DFT results

crystal; symmetry; lab value; functional; modulus of rigidity [GPa]; Young's modulus E [GPa]
molybdenum disulfide (MoS₂); P6₃/mmc; Young's modulus 200 GPa (bulk, approximate); DFT (r2SCAN); 29; 71